DFT results

elemental silicon in #227, lead on the silicon site at the undissociated screw dislocation, Burgers vector 1/2⟨110⟩, line along ⟨110⟩, core structure: glide set, reconstructed with a double period, one defect per 15.4 Å of line by DFT (r2SCAN) -> nearest-neighbour distance of Pb in the bulk, charge state 0 2.58 Å, q_Löwdin(Pb), bulk, defect charge 0 0.08 e, V_rel in bulk (charge state 0) 14.3 Å^3